Task: estimate the r2SCAN+rVV10 result for SrLaAuSTe2 (Cmcm) (-1.6% biaxial strain in the (001) plane).
Answer: strain energy E_s 4.607 meV per atom and average in-plane normal stress (+ tensile, − compressive) -1.642 GPa

Task: estimate the r2SCAN result for Nb2Mo4RhPt (Pmmm, No. 47).
Answer: crystallographic density D_x 11.31 g/cm^3, average nearest-neighbor distance 2.567 Å, a 5.012 Å, lattice constant b 5.024 Å, length of lattice vector c 5.058 Å and mean bond length between the Rh site and its 12 nearest neighbours 2.806 Å